{"compound": "rocksalt InN", "method": "r²SCAN", "unit cell dimension a [Å]": 4.662, "calculated density [g/cm^3]": 8.443, "mean nearest-neighbour distance [Å]": 2.331, "smallest first-neighbour distance of nitrogen [Å]": 2.331, "maximum first-shell N–neighbour separation r_max [Å]": 2.331, "experimental value": "InN (P63mc): density 6.81 g/cm³ (298 K)"}
{"compound": "ZrMn4Si2", "space_group": "P42/mnm", "method": "PBE", "theoretical band gap on the k-point mesh, which may exceed the true gap (0 if below 0.1 eV) [eV]": 0.00}